Computed values

CuZnCdMgO₄ (No. 6); DFT (LDA) (remark: doubtful: it includes the strain energy of another functional's geometry); mixing enthalpy with respect to Pm MgCdZn₂O₄ and Pm MgCdCu₂O₄: 19.87 meV per atom